rocksalt PbSe (No. 225)
functional: AM05
zone-centre transverse optical phonon frequency: 42.6 cm^-1
expt.: zone-centre TO phonon = 5.4 meV, or 43.6 cm⁻¹ (far-infrared reflection)

CdI2-type ZrSe2
functional: r²SCANh
remark: the highest polar mode's
zone-centre transverse optical phonon frequency: 254 cm^-1

ZnTe (F-43m)
functional: HSE06
zone-centre transverse optical phonon frequency: 174 cm^-1
expt.: zone-centre TO phonon = 177 cm⁻¹ (300 K)

K3GdF6 (No. 14)
functional: RPBE
remark: the highest polar mode's
zone-centre transverse optical phonon frequency: 335 cm^-1

TmPO4 (No. 141)
functional: LDA
remark: the highest polar mode's
zone-centre transverse optical phonon frequency: 1072 cm^-1

rocksalt LaS
functional: RPBE
zone-centre transverse optical phonon frequency: 241 cm^-1

B1 RbCl
functional: r²SCAN+D4
zone-centre transverse optical phonon frequency: 121 cm^-1
expt.: zone-centre TO phonon = 117 cm⁻¹

LiYF4 (I41/a)
functional: BLYP
remark: the highest polar mode's
zone-centre transverse optical phonon frequency: 396 cm^-1